DFT results

| Crystal | Symmetry | System | Theory | Remark | Result | expt. |
|---|---|---|---|---|---|---|
| SiGe | P-6m2 | - | DFT-PBE | - | G_VRH 55.04 GPa; isotropic Young's modulus in the Voigt–Reuss–Hill (VRH) scheme 132.3 GPa; elastic constant C11 157.3 GPa; elastic constant C12 39.06 GPa; elastic constant C13 23.84 GPa | - |
| cubic RbPbI3 | Pm-3m | - | DFT (LDA) | - | G_VRH 8.11 GPa; isotropic Young's modulus in the Voigt–Reuss–Hill (VRH) scheme 21.54 GPa; elastic constant C11 52.40 GPa; elastic constant C12 5.03 GPa; elastic constant C44 3.17 GPa | - |
| HfTa2C2Si | P3m1 | - | PET-OMat-S (machine-learned potential) | - | G_VRH 59.93 GPa; isotropic Young's modulus in the Voigt–Reuss–Hill (VRH) scheme 163.9 GPa; elastic constant C11 322.9 GPa; elastic constant C12 126.0 GPa; elastic constant C13 154.9 GPa; elastic constant C33 336.4 GPa | - |
| TiOsTe | F-43m | - | MACE-MPA-0 (machine-learned potential) | - | G_VRH 51.85 GPa; isotropic Young's modulus in the Voigt–Reuss–Hill (VRH) scheme 142.4 GPa; elastic constant C11 248.5 GPa; elastic constant C12 155.7 GPa; elastic constant C44 55.85 GPa; Poisson's ratio (Hill) 0.373 | - |
| ordered Sn0.5Si0.5C | R3m | - | PET-OMAD-S (machine-learned potential) | - | G_VRH 107.3 GPa; isotropic Young's modulus in the Voigt–Reuss–Hill (VRH) scheme 264.0 GPa; elastic constant C11 318.7 GPa; elastic constant C12 90.11 GPa; elastic constant C13 68.30 GPa; elastic constant C33 377.9 GPa | - |
| β-Ge3N4 | P63/m | - | PET-MAD-S 1.6 (machine-learned potential) | - | G_VRH 81.23 GPa; isotropic Young's modulus in the Voigt–Reuss–Hill (VRH) scheme 213.4 GPa; elastic constant C11 294.0 GPa; elastic constant C12 160.0 GPa; elastic constant C13 99.78 GPa; elastic constant C33 415.6 GPa | Ge3N4 (γ, spinel, Fd-3m): shear modulus 141 GPa (nanoindentation) |
| GaAlNP | R3m | - | PET-OMAD-S (machine-learned potential) | - | G_VRH 57.40 GPa; isotropic Young's modulus in the Voigt–Reuss–Hill (VRH) scheme 147.8 GPa; elastic constant C11 195.3 GPa; elastic constant C12 71.06 GPa; elastic constant C13 66.02 GPa; elastic constant C33 251.1 GPa | - |
| zinc-blende GaSb | F-43m | - | PET-OMAD-S (machine-learned potential) | - | G_VRH 26.31 GPa; isotropic Young's modulus in the Voigt–Reuss–Hill (VRH) scheme 66.75 GPa; elastic constant C11 71.02 GPa; elastic constant C12 36.55 GPa; elastic constant C44 34.94 GPa; Poisson's ratio (Hill) 0.268 | shear modulus 35.4 GPa (zincblende, isotropic polycrystal average), Young's modulus 76 GPa (sphalerite), C11 89.7 GPa (302 K, ultrasonic pulse-echo), C12 40.4 GPa (single crystal, 298 K, adiabatic), C44 43.2 GPa (cubic), Poisson's ratio 0.3 (sphalerite) |
| RbH | Fm-3m | on the lattice of CsH | DFT-PBEsol | - | G_VRH 6.46 GPa; isotropic Young's modulus in the Voigt–Reuss–Hill (VRH) scheme 14.39 GPa; elastic constant C11 12.85 GPa; elastic constant C12 2.87 GPa; elastic constant C44 7.69 GPa | - |
| Pt3Ni3Sb2 (platinum nickel antimonide) | P-4m2 | - | PET-OMat-S (machine-learned potential) | - | G_VRH 23.92 GPa; isotropic Young's modulus in the Voigt–Reuss–Hill (VRH) scheme 68.56 GPa; elastic constant C11 201.3 GPa; elastic constant C12 168.8 GPa; elastic constant C13 144.1 GPa; elastic constant C33 225.9 GPa | - |
| gallium(III) phosphide | F-43m | lattice parameters set to InP values | GFN1-xTB (tight binding) | - | G_VRH 28.17 GPa; isotropic Young's modulus in the Voigt–Reuss–Hill (VRH) scheme 64.23 GPa; elastic constant C11 62.92 GPa; elastic constant C12 13.14 GPa; elastic constant C44 30.59 GPa; Poisson's ratio (Hill) 0.140 | unstrained GaP (zincblende, F-43m): shear modulus 58 GPa (isotropic polycrystal average), Young's modulus 142.9 GPa (isotropic polycrystal average), Poisson's ratio 0.307 |
| SrMg2Bi2 intermetallic | P-3m1 | - | DFT-r2SCAN | - | G_VRH 25.28 GPa; isotropic Young's modulus in the Voigt–Reuss–Hill (VRH) scheme 61.68 GPa; elastic constant C11 72.75 GPa; elastic constant C12 22.14 GPa; elastic constant C13 19.01 GPa | - |
| Nb3WO8 (niobium tungsten oxide) | Cmmm | - | PET-OMat-S (machine-learned potential) | - | G_VRH 91.28 GPa; isotropic Young's modulus in the Voigt–Reuss–Hill (VRH) scheme 240.2 GPa; Poisson's ratio (Hill) 0.316; longitudinal wave speed c_L in a polycrystal 7.169 km s⁻¹; S-wave velocity of the polycrystalline material 3.719 km s⁻¹; Debye temperature Θ_D from the average sound velocity 535.6 K | - |
| NaCl-type tin(II) selenide | - | - | rev-vdW-DF2 | - | G_VRH 30.63 GPa; isotropic Young's modulus in the Voigt–Reuss–Hill (VRH) scheme 76.75 GPa; Poisson's ratio (Hill) 0.253; longitudinal wave speed c_L in a polycrystal 3.925 km s⁻¹; S-wave velocity of the polycrystalline material 2.257 km s⁻¹; Debye temperature Θ_D from the average sound velocity 247.9 K | SnSe (Pnma): Young's modulus 26.4 GPa (ultrasonic pulse echo), transverse speed of sound 1250 m/s (ultrasonic pulse echo); SnSe (orthorhombic, Pnma): Debye temperature 210 K (80 K); SnSe (α, Pnma): shear modulus 16 GPa, Poisson's ratio 0.22, longitudinal speed of sound 2717 m/s |
| Ru2CoRh intermetallic | Pmm2 | - | PET-OMat-S (machine-learned potential) | not the ground state | G_VRH 131.1 GPa; isotropic Young's modulus in the Voigt–Reuss–Hill (VRH) scheme 330.9 GPa; Poisson's ratio (Hill) 0.262; longitudinal wave speed c_L in a polycrystal 5.942 km s⁻¹; S-wave velocity of the polycrystalline material 3.375 km s⁻¹; Debye temperature Θ_D from the average sound velocity 473.5 K | - |
| CaCdSn2 intermetallic | P4/mmm | - | PET-OMat-S (machine-learned potential) | - | G_VRH 19.57 GPa; isotropic Young's modulus in the Voigt–Reuss–Hill (VRH) scheme 50.64 GPa; elastic constant C11 69.73 GPa; elastic constant C12 34.94 GPa; elastic constant C13 25.64 GPa; elastic constant C33 59.64 GPa | - |